{"formula": "HCl adsorbed on α-cristobalite SiO2(101) with 4.9 OCH3 per nm²", "case": "coverage 0.61 per nm², intact", "xc": "ωB97M-V//r²SCAN+rVV10", "remark": "not checked against measurements", "adsorption energy E_ads (negative = exothermic) [eV]": -0.32}
{"formula": "H2 on the 2×1 reconstructed Si(100) surface terminated by one Cl per dimer atom", "case": "coverage 0.85 per nm², intact", "xc": "r²SCAN+rVV10", "net Bader charge of the adsorbate [e]": 0.00, "vacuum level shift upon adsorption [eV]": -0.01}
{"formula": "a-HfO2 with a surface OH coverage of 6.7 per nm²", "case": "reaction O-H* + Hf(NMe2)4 → O-Hf(NMe2)3* + HNMe2 (Hf(NMe2)4 = tetrakis(dimethylamido)hafnium) at a full inhibitor layer of 1,3-dimethylimidazol-2-ylidene (bound by IMe + H* → C5H9N2*; 0.8 per nm²), 1.19 nm² cell", "xc": "HSE06-D3(BJ)//r²SCAN+rVV10", "remark": "not checked against measurements; crowded by its periodic images; one patch of a glass that a learned potential made", "ΔE‡ (from the adsorbed state) [eV]": 0.15}
{"formula": "Hf0.5Zr0.5O2 (-111) surface (monoclinic, bulk space group P21/c)", "case": "bare, lowest termination found", "xc": "r²SCAN+rVV10", "remark": "not checked against measurements", "surface energy [J/m²]": 1.43}
{"formula": "InGaZnO4 (amorphous)", "case": "O atom (neighbours Zn at 1.85 Å (which has 3 O), Ga at 1.92 Å (4 O), Zn at 2.14 Å (4 O), In at 2.41 Å (6 O); 1.92 Å from the defect) at an O vacancy (charge +2; the missing O was bonded to 1 Ga and 2 Zn; nearest metals Zn at 2.0 Å, Zn at 2.0 Å, Ga at 2.6 Å, Ga at 2.9 Å and In at 3.7 Å)", "xc": "r²SCAN with half a core hole", "remark": "such values missed their lab check; a learned potential made the glass; includes a lasting rearrangement of the glass", "E_onset(with defect) − E_onset(without defect) for the same atom's O K-edge absorption [eV]": 0.48, "E_centroid(with defect) − E_centroid(without defect) for the same atom's O K-edge absorption [eV]": -0.09}
{"formula": "Ga2O3 (amorphous)", "case": "O atom (bonded to 4 Ga; to 3 Ga without the defect; 2.76 Å from the defect) at an O vacancy (charge +2; the missing O was bonded to 3 Ga; nearest metals Ga at 1.7 Å, Ga at 2.0 Å, Ga at 2.0 Å, Ga at 3.0 Å and Ga at 3.5 Å)", "xc": "LAK on r²SCAN geometries", "remark": "such values missed their lab check; a learned potential made the glass; includes a lasting rearrangement of the glass", "C_Q (e²qQ/h) of ¹⁷O [MHz]": -3.38}
{"formula": "CF(ads) on clean Ru(0001)", "case": "coverage 0.99 per nm², intact", "xc": "rev-vdW-DF2", "remark": "the same calculation in r2SCAN+rVV10 missed its lab check", "adsorption energy E_ads (negative = exothermic) [eV]": -5.42}
{"formula": "loss of one H atom from adsorbed CH2CHC to the Ni(111) surface, leaving CHCHC* and H*", "xc": "RPBE//rev-vdW-DF2", "Ea from the adsorbed reactant [eV]": 0.69}
{"formula": "NH2/NH-terminated amorphous Si3N4 (4.3 NH2/nm², 4.3 NH/nm²)", "case": "reaction C2H2N3* + H* → triazole at a full inhibitor layer of 1,2,4-triazole (bound by triazole + NH2* → C2H2N3* + NH3; 3.4 per nm²), 1.16 nm² cell", "xc": "transition-state theory on optB88-vdW//r²SCAN+rVV10", "remark": "r2SCAN+rVV10 missed its lab check on layers' densities and losses; its edge-sharing tetrahedra may be unusually reactive; one patch of a glass that a learned potential made; the slab has a lower form", "kB T² d ln k_des/dT for the gaseous product at 250 °C [eV]": 1.88, "250 °C desorption rate constant of the gaseous product, as log10(k/s⁻¹)": -0.1}
{"formula": "Hf(NEtMe)4 adsorbed on 4H-SiC(0001), with one H on each top Si atom", "case": "coverage 0.64 per nm², intact", "xc": "rev-vdW-DF2//r²SCAN+rVV10", "remark": "not checked against measurements", "adsorption energy E_ads (negative = exothermic) [eV]": -0.58}
{"formula": "post-abstraction complex for NbI5 + CH3 → NbI4 + CH3I (gas phase)", "case": "doublet", "xc": "ωB97X-D3(BJ)", "ΔS(298 K, 1 bar) relative to separated reactants [J/(mol K)]": -131.4, "net Hirshfeld charge on the first reactant moiety [e]": -0.07, "Nα − Nβ on the first reactant fragment": 1.00}
{"formula": "Ga-Zn-O in the amorphous phase (Ga:Zn at. ratio 2:1)", "case": "Ga atom (bonded to 4 O at 1.82 to 1.89 Å), defect-free, quenched sample 1", "xc": "r²SCAN with semicore states", "remark": "such values missed their lab check; a learned potential made the glass; the sign means little, as η is near 1", "NQCC C_Q for Ga-71 [MHz]": 16.9}
{"formula": "gas-phase reaction SiCl3(NHiPr) → SiHCl3 + HN=CMe2", "xc": "ωB97M-V//PBE0-D3(BJ)", "remark": "not checked against measurements", "enthalpy of reaction at 298 K [kJ mol⁻¹]": 157.6, "Gibbs energy change on reaction at 298 K and 1 bar [kJ mol⁻¹]": 107, "Gibbs energy change on reaction at 500 K and 1 bar [kJ mol⁻¹]": 71, "Gibbs energy change on reaction at 700 K and 1 bar [kJ mol⁻¹]": 35}
{"formula": "bond cleavage in TaF3* yielding TaF2* + F* on ε-TaN(10-11) terminated by N atoms", "xc": "RPBE//rev-vdW-DF2", "remark": "this method puts whole depositions too far uphill", "reaction energy E_rxn, non-interacting separate adsorbates [eV]": -0.62}
{"formula": "amorphous InGaZnO_x (In/Ga/Zn molar ratio 3/1/2)", "case": "O atom (bonded to 2 In and 2 Zn; 3.14 Å from the defect) at interstitial H (charge -1; as a hydroxyl; nearest metals Ga at 2.4 Å, In at 2.6 Å, Zn at 2.7 Å, In at 2.7 Å and In at 2.9 Å)", "xc": "HSE06 on r²SCAN geometries", "remark": "such values missed their lab check; a learned potential made the glass; metals trap two of the electrons, and in HSE06 such forms are almost never as stable as charge +1; includes a lasting rearrangement of the glass", "C_Q (e²qQ/h) of ¹⁷O [MHz]": 1.33}
{"formula": "free-standing (101) slab of polar orthorhombic (Pca21) ZrO2 with 8 cation layers", "case": "polar axis c, at +3% biaxial strain, with 1 × (OH⁻ added on the positive face and H⁺ added on the negative face) per 39 Å² cell", "xc": "one-shot HSE06 on r²SCAN+rVV10 orbitals and geometries", "remark": "this method missed its lab check; sensitive to the arrangement of H; the k-mesh can miss a band edge", "ionisation energy I from bulk Ev at the surface with positive bound charge [eV]": 8.18, "bulk-referenced IP on the negative side of the polarization [eV]": 6.62}
{"formula": "an isolated pair of neutral Na and I atoms", "case": "lowest electronic state found, positive if the I end is positive", "xc": "scalar-relativistic r²SCAN", "dipole at 1.8 Å internuclear separation [D]": -5.93, "dipole at 2 Å internuclear separation [D]": -6.61, "dipole at 2.2 Å internuclear separation [D]": -7.23}
{"formula": "gaseous WH2Cp2", "xc": "ωB97M-V//PBE0-D3(BJ)", "multiplicity of the electronic ground state": 1}
{"formula": "amorphous InGaZnO_x (In/Ga/Zn molar ratio 2/1/1)", "case": "Zn atom (bonded to 4 O; 3.26 Å from the defect) at interstitial H (charge -1; as H on metal; nearest metals Ga at 1.7 Å, Ga at 1.7 Å, Ga at 2.8 Å, Ga at 3.1 Å and Zn at 3.3 Å)", "xc": "DFT-r2SCAN", "remark": "such values missed their lab check; a learned potential made the glass; usually not the lowest form at this charge", "⁶⁷Zn NMR quadrupolar coupling parameter C_Q [MHz]": -28.0, "asymmetry parameter η of the electric field gradient tensor": 0.88}
{"formula": "protolysis reaction MoF6(g) + CH3CH(CH3)OH(g) → Mo(CH3CH(CH3)O)F5(g) + HF(g)", "xc": "transition-state theory with Eckart tunneling on ωB97M-V//ωB97X-D3(BJ)", "remark": "this method missed its lab check on rates", "log10(k∞/cm³ molecule⁻¹ s⁻¹) at 100 °C": -20.9, "log10(k∞/cm³ molecule⁻¹ s⁻¹) at 200 °C": -19.7, "log10(k∞/cm³ molecule⁻¹ s⁻¹) at 300 °C": -19.0, "log10(k∞/cm³ molecule⁻¹ s⁻¹) at 400 °C": -18.4}
{"formula": "amorphous Al2O3 with 7.2 OH per nm²", "case": "reaction [C2H3O2]* + Mo(cht)(CO)3 → [C2H3O2]Mo(cht)(CO)2* + CO (Mo(cht)(CO)3 = tricarbonyl(cycloheptatriene)molybdenum) at a full inhibitor layer of acetic acid (bound by AcOH + OH* → C2H3O2* + H2O; 5.4 per nm²), 1.11 nm² cell", "xc": "r²SCAN+rVV10", "remark": "an unconfirmed saddle; one patch of a glass that a learned potential made; the reference layer relaxed to a lower form; the slab has a lower form", "Mo–O distance between the reacting atoms in the transition state [Å]": 2.34, "Mo–C distance between the reacting atoms in the transition state [Å]": 2.56}
{"formula": "the gas-phase reaction ZnBr2 → ZnBr + Br", "xc": "PBE0-D3(BJ)", "enthalpy of reaction at 298 K [kJ mol⁻¹]": 366.6, "reaction entropy ΔS at T = 298 K and p = 1 bar [J/(mol K)]": 136}
{"formula": "a Si dangling bond (backed by three N) near the interface of Si3N4 on the polar faces of GaN", "case": "1.0 Å into the amorphous Si3N4 from interface 2, the N face, (000-1), of GaN against Si3N4", "xc": "DFT-r2SCAN", "remark": "one site in one model; the same calculation in HSE06 missed its lab check", "effective U for charge state 0 [eV]": 0.35}
{"formula": "free pair of neutral nitrogen and tin atoms", "case": "lowest electronic state found, positive if the Sn end is positive", "xc": "scalar-relativistic r²SCAN", "dipole at 1 Å internuclear separation [D]": -1.35, "dipole at 1.1 Å internuclear separation [D]": 0.17, "dipole at 1.2 Å internuclear separation [D]": 1.11, "dipole at 1.3 Å internuclear separation [D]": 1.72, "dipole at 1.4 Å internuclear separation [D]": 2.16, "dipole at 1.5 Å internuclear separation [D]": 2.54}